DFT results

compound; space group; case; theory; distance from F to Mg (the 4 nearest Mg) [Å]; stretching force constant between F and Mg (the 4 nearest Mg) [eV/Å²]; distance from F to O (the 4 nearest O) [Å]; stretching force constant between F and O (the 4 nearest O) [eV/Å²]
magnesium oxide (MgO); Fm-3m; F interstitial, net charge -1 e; DFT (PBEsol); 1.88; 8.7; 2.17; 10.1